Calculated properties

| crystal | space group | case | lab value | theory | remark | result |
|---|---|---|---|---|---|---|
| Hf2Zr2Se7Te | #6 | uniaxially strained by -0.75% along [100] | - | rev-vdW-DF2 | - | energy difference ΔE with respect to the unstrained lattice 0.445 meV atom⁻¹; σ (uniaxial, tension positive) -0.717 GPa |
| Ti3Sn | #221 | under biaxial strain of +1.6% in the (001) plane | - | vdW-DF2 | doubtful: the average over energy may be far from the value at the Fermi level itself, and can even change the other way | DOS within ~0.2 eV of E_F 1.638 states/eV per atom |
| ZnGa2GeO6 | #187 | - | - | r²SCAN+rVV10 | - | DOS within ~0.2 eV of E_F 0.064 states/eV per atom |
| Sn2SeO5 | #114 | - | - | r²SCAN | - | electron effective mass m* 1.47 m_0 |
| Cr4Al11 | #2 | +3.6% strain along [100], no Poisson relaxation | - | PBEsol | - | calculated energy gap 0.0 eV |
| Mn2Co3Ge | #164 | under an applied pressure of 6 GPa | - | HSE06 | doubtful: the cell isn't fully relaxed | V/N 12 Å3/atom |
| Mg2Hg4SSe5 | #156 | under biaxial strain of -1% in the (0001) plane | - | PBEsol | - | V/N 27 Å3/atom |
| CsTlNaYCl6 | #216 | - | - | optB88-vdW | doubtful | hole eff. mass (directional harmonic avg.) 1.823 m_0 |
| Hf7Mo | #123 | - | - | r²SCAN | - | DOS within ~0.2 eV of E_F 1.398 states/eV per atom |
| HoPo | #139 | under biaxial strain of +1% in the (001) plane | - | PBEsol | doubtful | DOS within ~0.4 eV of E_F 2.540 states/eV per atom; energy difference ΔE with respect to the unstrained lattice 2.340 meV atom⁻¹; mean in-plane stress (negative in compression) 1.111 GPa |
| Cs2NbBr6 | #12 | - | - | PBEsol | - | V/N 33 Å3/atom |
| ZrMo2SiC4 | P3m1 | - | - | r²SCAN | - | lattice parameter a 3.431 Å; unit-cell edge length c 10.14 Å; theoretical density 5.772 g/cc; mean NN distance 1.985 Å; minimum distance from Zr to its nearest neighbors 2.137 Å; maximum distance from Zr to its first-shell neighbors 2.359 Å |
| Zr2Ti2Zn | Cmmm | - | - | PBEsol | - | lowest zone-centre optic mode frequency (negative when imaginary) 83.26 cm-1 |
| Ni2Al3 | #139 | - | Ni2Al3 (δ, P-3m1): formation enthalpy = -283 kJ/mol, or -0.586 eV/atom (298 K) | PBEsol | - | E_form -0.5 eV atom⁻¹ |
| Pt4Zn3Al | I4/mmm | - | - | r²SCAN | - | lattice parameter a 4.026 Å; unit-cell edge length c 13.99 Å; theoretical density 14.69 g/cc; mean NN distance 2.650 Å |
| SrCo2SiGe | #107 | - | - | MACE-MPA-0 (machine-learned potential) | - | K_0 60 GPa |
| MgCo2Sn | #123 | - | - | LDA | without LO-TO splitting | highest-frequency Γ mode without LO–TO splitting 334 cm-1 |
| Cd3HgSe4 | #160 | - | - | HSE06 | - | electron effective mass m* 0.07 m_0 |
| Hf2Pt2GaBi | #115 | - | - | PET-OMat-S+D3(BJ) (machine-learned potential) | - | c44 64.92 GPa; isotropic Poisson ratio (VRH) 0.327; longitudinal sound speed in the polycrystalline material 4.069 km/s; polycrystalline transverse sound velocity 2.064 km/s; Θ_D (elastic) 250.7 K |
| chalcopyrite CuBSe2 | I-42d | - | - | MVS | - | median optical transition energy E_med 5.823 eV |
| Cu3In2Bi | #38 | under an applied pressure of 2.5 GPa | - | PBEsol | - | V/N 18 Å3/atom |
| BeHgZn3S5 | #44 | - | - | SCAN+rVV10 | - | V/N 19 Å3/atom |
| NiIn2SnO6 | #146 | - | - | SevenNet-l3i5 (machine-learned potential) | - | Hill-averaged shear modulus G_H 57.28 GPa; Hill Young's modulus E_H 152.3 GPa; c11 252.9 GPa; c12 134.8 GPa; c13 98.30 GPa; c33 192.8 GPa |
| TaNbBiO7F | #38 | - | - | AM05 | - | DOS within ~0.4 eV of E_F 0.148 states/eV per atom |
| MnZnGa4O8 | #216 | under biaxial strain of -1% in the (111) plane | - | PBEsol | - | electron effective mass m* 0.22 m_0 |
| Y2Co5P2 | P4/mmm | - | - | PBEsol | - | V/N 14 Å3/atom |
| hexagonal close-packed Mg | - | under biaxial strain of +1% in the (0001) plane | - | LDA | doubtful: the k-mesh, or the interpolation on it, may be too coarse | lowest zone-centre optic mode frequency (negative when imaginary) 130.7 cm-1 |
| PbZnSe2 | R-3m | at 1.5 GPa | - | PET-OMat-S (machine-learned potential) | - | V/N 24 Å3/atom |
| In3GaSb4 | #121 | uniaxially strained by -1% along [110] | - | HSEsol | - | calculated smallest valence-to-conduction band gap at the same k-point 0.207 eV |
| Cs3RbGa4H4 | #6 | - | - | r²SCAN | - | V/N 35 Å3/atom |
| Pu2C3-type Y2C3 | - | -3% strain along [110], no Poisson relaxation | - | PBEsol | - | DOS within ~0.4 eV of E_F 0.335 states/eV per atom; energy difference ΔE with respect to the unstrained lattice 9.755 meV atom⁻¹; σ (uniaxial, tension positive) -7.041 GPa |
| wurtzite MgTe | - | - | - | PET-MAD-S 1.6 (machine-learned potential) | - | c44 11.62 GPa; isotropic Poisson ratio (VRH) 0.330; longitudinal sound speed in the polycrystalline material 3.765 km/s; polycrystalline transverse sound velocity 1.896 km/s; Θ_D (elastic) 195.7 K |